Y4CSeS2 in P2/m | BLYP (remark: doubtful: it includes the strain energy of another functional's geometry) | formation energy per atom: -1.67 eV atom⁻¹
Rh2In9 in P2_1/c | DFT (PBEsol) | formation energy per atom: -0.24 eV atom⁻¹
TiTaAl in P6_3/mmc | r²SCAN+rVV10 | formation energy per atom: -0.35 eV atom⁻¹
HfZrBiSb in P-3m1 | PET-OMAD-S (machine-learned potential) | formation energy per atom: -0.43 eV atom⁻¹
Ba2CaTi3F18 in Immm | DFT (PBEsol) | formation energy per atom: -3.65 eV atom⁻¹
Mg5STeSe3 in Cm | DFT (PBEsol) | formation energy per atom: -1.16 eV atom⁻¹
Y2NbVO8 in I-4m2 | DFT-LDA (remark: doubtful: it includes the strain energy of another functional's geometry) | formation energy per atom: -3.37 eV atom⁻¹
CaH4O2Cl2 in C2/m | WC | formation energy per atom: -1.55 eV atom⁻¹; vs measured: CaH4O2Cl2 (Pbcn): formation enthalpy -335.5 kcal/mol, or -1.617 eV/atom (single crystal, 298 K)
VCr2Co5 in I4/mmm | SevenNet-0 (machine-learned potential) | formation energy per atom: -0.02 eV atom⁻¹
V5Cr4Zn in P4/mmm | DFT (PBEsol) | formation energy per atom: -0.05 eV atom⁻¹
BaAg2VSeS3 in P1 | SevenNet-l3i5 (machine-learned potential) | formation energy per atom: -0.87 eV atom⁻¹
Sr2IrGe in R3m | vdW-DF3-opt1 (remark: doubtful: it includes the strain energy of another functional's geometry) | formation energy per atom: -0.50 eV atom⁻¹
2H-MoSSe in P6_3mc | PET-OMat-S+D3(BJ) (machine-learned potential) | formation energy per atom: -0.84 eV atom⁻¹
La6PtZn5 in Cmmm | r²SCAN+rVV10 (remark: doubtful: it includes the strain energy of another functional's geometry) | formation energy per atom: -0.46 eV atom⁻¹
Ba3In2Sn3 in Cmcm | r²SCAN+SOC (remark: doubtful: it includes the strain energy of another functional's geometry) | formation energy per atom: -0.70 eV atom⁻¹
Pd8Al in I4/mmm | DFT-LDA (remark: doubtful: it includes the strain energy of another functional's geometry) | formation energy per atom: -0.29 eV atom⁻¹
Zr2TeSe in Amm2 | DFT-LDA (remark: doubtful: it includes the strain energy of another functional's geometry) | formation energy per atom: -1.14 eV atom⁻¹
Ba2IrO4 in I4/mmm | r2SCAN meta-GGA | formation energy per atom: -2.15 eV atom⁻¹
Hg2Zn3Se2S2Te in Pm | DFT (PBEsol) | formation energy per atom: -0.41 eV atom⁻¹
Ti3Rh4Au in R-3m | DFT (PBEsol) | formation energy per atom: -0.70 eV atom⁻¹
Mg2Au3Ag3Hg in Cm | r2SCAN meta-GGA | formation energy per atom: -0.25 eV atom⁻¹
Pt3TeS5 in Cm | LAK (remark: doubtful: it includes the strain energy of another functional's geometry) | formation energy per atom: -0.42 eV atom⁻¹
La2RuRh3Si2P2 in C2 | SOGGA | formation energy per atom: -1.16 eV atom⁻¹
Al3AsP2 in Cc | DFT (PBEsol) | formation energy per atom: -0.53 eV atom⁻¹